| Crystal | Space group | Method | Remark | Energy relative to the composition-weighted average of CdZnGeO$_{4}$ and MgZnGeO$_{4}$ in their Imma forms [meV atom⁻¹] |
|---|---|---|---|---|
| Zn$_{2}$CdMgGe$_{2}$O$_{8}$ | Imm2 | PBE+D3(BJ) | doubtful: it includes the strain energy of another functional's geometry | 12.98 |